Computed values

At the r²SCAN+rVV10 level, BaV$_{2}$F$_{12}$ (C2, No. 5) shows a CBM effective mass of 42.00 m₀.

At the r²SCAN+rVV10 level, Rb$_{5}$As$_{2}$Br$_{2}$ (Cmce, No. 64) shows a CBM effective mass of 2.00 m₀.

According to r²SCAN, V$_{3}$AsTe$_{3}$ (P6$_{3}$/m, No. 176) has a CBM effective mass of 2.30 m₀.

At the r²SCAN+rVV10 level, orthorhombic HgBeTe2 (No. 26) shows a CBM effective mass of 0.30 m₀.

According to r²SCAN+rVV10, C10H10Br2O2 (Cc) has a CBM effective mass of 5.70 m₀.

According to r²SCAN+U, AcCrO$_{4}$ (I4$_{1}$/amd, No. 141) has a CBM effective mass of 3.30 m₀.

At the r²SCAN+rVV10 level, Na$_{3}$Tl$_{3}$HgCl$_{8}$ (R-3m, No. 166) shows a CBM effective mass of 1.10 m₀.

According to r²SCAN, Li4SmTb3Se8 (R-3m) has a CBM effective mass of 0.48 m₀.

According to r²SCAN+U, Tl$_{3}$CaNi$_{2}$F$_{9}$ (P-3m1, No. 164) has a CBM effective mass of 0.67 m₀.

At the r²SCAN level, ordered Rb$_{0.25}$Li$_{0.75}$PaO$_{3}$ (Im-3, No. 204) shows a CBM effective mass of 5.40 m₀.

According to r²SCAN+rVV10, CrUSe4 (P2/m) has a CBM effective mass of 4.80 m₀.

At the r²SCAN level, Na$_{2}$CrO$_{4}$ (Cmcm, No. 63) shows a CBM effective mass of 4.30 m₀.

According to r²SCAN+rVV10, monoclinic (NH4)2SrFe(CN)6 (P2_1/c) has a CBM effective mass of 7.00 m₀.

At the r²SCAN level, Sr$_{6}$Mg$_{7}$H$_{26}$ (C2/m, No. 12) shows a CBM effective mass of 1.00 m₀.

According to r²SCAN, Ca$_{3}$Al$_{2}$TiSi$_{3}$O$_{13}$F$_{2}$ (P-1, No. 2) has a CBM effective mass of 2.10 m₀.

According to r²SCAN+rVV10, MnPtS$_{4}$ (C2/m, No. 12) has a CBM effective mass of 0.92 m₀.

At the r²SCAN level, HfTi$_{2}$O$_{6}$ (C2/m, No. 12) shows a CBM effective mass of 1.50 m₀.

According to r²SCAN+rVV10, RbTaCl6 (R-3m) has a CBM effective mass of 2.20 m₀.

At the r²SCAN level, Cd$_{3}$PtO$_{2}$(BO$_{3}$)$_{2}$ (C2/m, No. 12) shows a CBM effective mass of 7.50 m₀.

According to r²SCAN, SrLaGaO4 (I4mm) has a CBM effective mass of 0.72 m₀.

According to r²SCAN, Pm$_{2}$(CN$_{2}$)S$_{2}$ (C2/m, No. 12) has a CBM effective mass of 1.10 m₀.

At the r²SCAN level, SrAgO$_{2}$ (C2/m, No. 12) shows a CBM effective mass of 0.70 m₀.

At the r²SCAN+rVV10 level, OsHCl$_{6}$ (P-1, No. 2) shows a CBM effective mass of 5.20 m₀.

According to r²SCAN, BaPuO$_{2}$N (P4/mmm, No. 123) has a CBM effective mass of 11.00 m₀.